Simulation summary

second transition state in the aqueous cleavage of the Ti-N bond of Ti(OH)3-NHTi(OH)3 (a cluster model of the oxidised surface of a nitride of Ti) by H2PO4⁻, 3 further explicit waters, etchant at 1 mol/L, a path on which the metal first binds the new group; at this point: Ti-O forms
functional: ωB97M-V/SMD//B3LYP-D4
Ti-N Wiberg bond order (bond to the leaving group): 0.35
intrinsic atomic orbital charge on the central Ti: 1.48 e
intrinsic atomic orbital charge on the leaving N: -0.93 e
Ti-O Wiberg bond order (forming bond): 0.09